DFT results

Calculations on an O atom (bonded to 1 In and 2 Ga at 1.84 to 2.20 Å) in amorphous InGaZnO4 cooled from the melt at 3 K/ps (pristine structure from quench run 2) with r2SCAN (remark: such values missed their lab check; a learned potential made the glass) yield a NQCC C_Q for ¹⁷O of 4.67 MHz and an EFG asymmetry parameter η of 0.52.